## Cs$_{2}$TlSb(100) in Imm2, 13.8 Å thick film
r2SCAN+D3(BJ)-ATM+SOC results
remark: doubtful: it includes the strain energy of another functional's geometry
surface energy per unit area: 0.3 J m⁻²

## FePt$_{5}$(10-10) in P-62m, 16.5 Å thick film
r2SCAN+rVV10 results
surface energy per unit area: 2.6 J m⁻²

## ZrCu$_{2}$Ga(10-10) in P6$_{3}$/mmc, 3.6 Å thick film
DFT (LDA) results
remark: doubtful: it includes the strain energy of another functional's geometry
surface energy per unit area: 2.4 J m⁻²

## Pd$_{2}$AuBi(110) in Fm-3m, 7.0 Å thick film
SCAN+rVV10 results
remark: doubtful: it includes the strain energy of another functional's geometry
surface energy per unit area: 1.0 J m⁻²